## Si–Si bond cleavage by water in the presence of aqueous ethylenediamine in the Si model cluster Si(OH)₃-SiH₃, 1 M etchant, 3 more waters treated explicitly, associative channel
ωB97M-V/SMD//B3LYP-D4 results
remark: this method missed its lab check; a structure keeps a stray imaginary mode
third-step (H transfer) transition-state electronic energy relative to the reactants at infinite separation: -56.1 kJ/mol

## the aqueous cleavage of the Si-N bond of SiF3-NHSiH3 (a cluster model of silicon nitride) by acid hydrolysis with H3O⁺, 3 further explicit waters, etchant at 1 mol/L, associative path
ωB97M-V/SMD//B3LYP-D4 results
remark: this method missed its lab check; no saddle was found, so a constrained structure stands in for it; probably too high, as the hydronium must stay beside the bond
ΔEel of the Si–N bond-breaking transition state TS3 vs. separated reactants: -32.3 kJ/mol

## aqueous-phase hydrolysis of the Si-C linkage by H₃O⁺ in the Si(CH₃)₂(OH)-CH₃ cluster representing a low-κ organosilicate dielectric, microsolvated by 3 additional H2O, c(etchant) = 1 mol/L, dissociative path
ωB97M-V/SMD//B3LYP-D4 results
remark: this method missed its lab check; no saddle was found, so a constrained structure stands in for it; probably too high, as the hydronium must stay beside the bond
electronic energy of the third transition state relative to the separated reactants (Si-O forms and H transfer): 78.0 kJ/mol

## aqueous cleavage of the Si-O bond of Si(OH)3-OH by HF with HCl, 3 more waters included explicitly, 1 mol dm⁻³ etchant with its components already associated, proceeds associatively
ωB97M-V/SMD//B3LYP-D4 results
remark: this method missed its lab check
ΔEel of the Si–O bond-breaking transition state TS3 vs. separated reactants: -63.2 kJ/mol
electronic energy of the product complex relative to the isolated reactants: -86.3 kJ/mol